DFT results

According to r²SCAN+rVV10 with HSE06 band edges, Fm-3m Rb2O (100)/Fm-3m MgSe (100) has a valence band lineup (Rb2O measured from MgSe) of 2.08 eV and a conduction band lineup (Rb2O measured from MgSe) of 2.29 eV.
At the r2SCAN meta-GGA level, Al6TiLi (P4/mmm) shows a ρ_calc of 2.86 g cm⁻³, a ΔE vs. competing phases of -11 meV per atom, a cohesive energy (E_coh) of 3.76 eV atom⁻¹ and a D(EF) of 0.28 per eV per atom.
At the r²SCAN+rVV10 level, P63/mmc Ti2AlN(0001) on F-43m BN(111)A, fit 4 (remark: this method failed a lab check: work of separation) shows an interfacial work of separation of 5.06 J/m2.
According to r²SCAN+rVV10, P42/mnm TaO2 (100) on Fm-3m Pt (111) has an interfacial work of separation of 2.30 J/m2, a minimum interfacial distance of 2.71 Å and a work function difference (TaO2 minus Pt) of -1.37 eV.
At the r²SCAN+rVV10 with HSE06 band edges level, Fm-3m CaO (100)/F-43m AlP (100) shows a valence band lineup (CaO measured from AlP) of -2.41 eV and a conduction band lineup (CaO measured from AlP) of 0.635 eV.
According to r2SCAN meta-GGA, Pt2Si on InGaP2(001) has a γ_int of 0.541 J/m2.
According to r²SCAN+rVV10, Fd-3m ZnAl2O4 (100) on Fm-3m SrO (100) has an interfacial work of separation of 1.93 J/m2, a minimum interfacial distance of 1.73 Å and a dipole-induced potential shift at the interface of 3.16 eV.
At the r²SCAN+rVV10 level, P63/mmc Cr2AlC (10-10) on P63/mmc LaSeF (10-10), lattice match 2 (remark: this method failed a lab check: work of separation) shows an interfacial work of separation of 0.380 J/m2.